| Compound | Symmetry | Functional | ΔEf [eV atom⁻¹] |
|---|---|---|---|
| Heusler Ni2TaAl | - | r²SCAN0 | -0.43 |
| Ba2BiInS5 | Cmc21 | vdW-DF-cx | -1.36 |